Q: What does GGA-PBEsol give for Mg6S2SeTe3 (P3m1)?
A: The hole mass (harmonic mean over directions) is 0.501 m_e.

Q: What does HSE give for TlCu<sub>2</sub>BiCl<sub>6</sub> (R-3, no. 148)?
A: The volume is 31 Å³ per atom.

Q: What does PET-OMAD-S+D3(BJ) (machine-learned potential) give for MgZn<sub>3</sub>S<sub>3</sub>Se (Cm, no. 8)?
A: The volume is 20 Å³ per atom.

Q: What does r²SCAN give for Ti<sub>2</sub>GeN (P6<sub>3</sub>/mmc, no. 194)?
A: The lattice constant a is 3.029 Å, the lattice constant c is 12.87 Å, the density is 5.923 g/cm³, the mean distance to the nearest neighbour is 2.248 Å, the shortest distance from Ge to its first shell of neighbours is 2.705 Å and the longest distance from Ge to its first shell of neighbours is 3.029 Å.

Task: estimate the GGA-PBEsol result for FeNi (Pmma, no. 51).
Answer: density of states within about 0.2 eV of the Fermi level 0.865 states/eV per atom, mean Fermi velocity 2.888 10⁵ m/s, spin polarisation near the Fermi level -54.86 %, largest spin moment on one atom 2.518 μB, magnetocrystalline anisotropy (positive for an easy axis) 0.026 meV/atom and magnetocrystalline anisotropy per volume (positive for an easy axis) 0.389 MJ/m³
As measured, Fe0.5Ni0.5 (alloy, Fm-3m) has an ordered moment of 2.6 μB (for Fe, neutron diffraction and magnetometry). As measured, FeNi (L1_0, P4/mmm) has a magnetic anisotropy constant of 1.3 MJ/m³ (298 K).

Q: What does HSE give for Mo<sub>8</sub>Cr (I4/mmm, no. 139) (-1% biaxial strain in the (001) plane)?
A: The density of states within about 0.2 eV of the Fermi level is 0.435 states/eV per atom.

Task: estimate the r²SCAN result for Pd2CoSn4 (C2/m).
Answer: mean distance from the Co site to its 8 nearest neighbours 2.664 Å

Q: What does r²SCAN give for Tl<sub>4</sub>CdHgSe<sub>4</sub> (P2/m, no. 10)?
A: The formation energy is -0.4 eV per atom.

Q: What does PBEsol+SOC give for LaCuSb2O7Cl (P4/mmm) (at 6 GPa)?
A: The largest spin moment on one atom is 0.550 μB and the largest orbital moment on one atom, in size is 0.037 μB.

Q: What does GGA-PBEsol give for TiFe<sub>2</sub>Cd (P4/mmm, no. 123) (remark: doubtful; without LO-TO splitting)?
A: The highest zone-center phonon frequency is 280 cm⁻¹.

Task: estimate the GGA-PBEsol result for NdScOS2 (P4/nmm).
Answer: net magnetic moment 0.6 μB per atom

Q: What does GGA-PBEsol give for Ba6SnO8 (Fm-3m)?
A: The mean electron effective mass is 0.41 electron masses.

Task: estimate the r²SCAN result for Ag<sub>2</sub>Ta<sub>2</sub>Se<sub>5</sub>S (Cm, no. 8) (+1% uniaxial strain along [010]).
Answer: volume 21 Å³ per atom

Task: estimate the GGA-PBEsol result for Ga6P4SbAs (C222).
Answer: bulk modulus 75 GPa

Task: estimate the HSE result for Cs<sub>2</sub>LiNF<sub>6</sub> (Fm-3m, no. 225) (at 3 GPa).
Answer: lattice constant a 8.309 Å, density 4.640 g/cm³, mean distance to the nearest neighbour 2.097 Å, shortest distance from N to its first shell of neighbours 1.820 Å, longest distance from N to its first shell of neighbours 1.820 Å and change in volume -6.236 %

Q: What does TM give for CeFe2Al3 (P6/mmm, hexagonal) (remark: doubtful)?
A: The net magnetic moment is 0.0 μB per atom.

Task: estimate the LAK result for Ag<sub>3</sub>TlZrS<sub>4</sub> (P-43m, no. 215) (+0.5% biaxial strain in the (001) plane).
Answer: calculated band gap 2.3 eV

Q: What does r²SCAN give for TaCoNiGa (P4/nmm, no. 129) (remark: doubtful: it includes the strain energy of another functional's geometry)?
A: The energy relative to the F-43m order is -68.63 meV/atom.

Q: What does MACE-MPA-0 (machine-learned potential) give for PdAu<sub>3</sub>Ga<sub>6</sub> (P3m1, no. 156)?
A: The volume is 19 Å³ per atom.

Q: What does MACE-MPA-0 (machine-learned potential) give for NbCo<sub>3</sub> (I4/mmm, no. 139)?
A: The volume is 12 Å³ per atom.

Task: estimate the r2SCAN+SOC result for Pd<sub>2</sub>NiGa (P4/mmm, no. 123).
Answer: density of states within about 0.2 eV of the Fermi level 0.633 states/eV per atom, largest spin moment on one atom 0.629 μB and largest orbital moment on one atom, in size 0.049 μB

Q: What does HSE give for Cs<sub>2</sub>SnClBr<sub>5</sub> (I4mm, no. 107)?
A: The calculated smallest direct gap is 2.613 eV.

Task: estimate the GGA-PBEsol result for AgNi<sub>3</sub>Cu<sub>2</sub> (P-3m1, no. 164).
Answer: density of states within about 0.4 eV of the Fermi level 1.259 states/eV per atom, spin polarisation near the Fermi level -22.93 %, shear modulus (Hill average) 68.94 GPa, Young's modulus (Hill average) 184.0 GPa, elastic constant C11 302.0 GPa and elastic constant C12 133.2 GPa

Q: What does r2SCAN+D3(BJ) give for Ga<sub>7</sub>AlS<sub>8</sub> (P3m1, no. 156)?
A: The elastic constant C13 is 9.64 GPa, the elastic constant C33 is 35.87 GPa, the elastic constant C44 is 9.75 GPa and the Poisson's ratio (Hill average) is 0.239.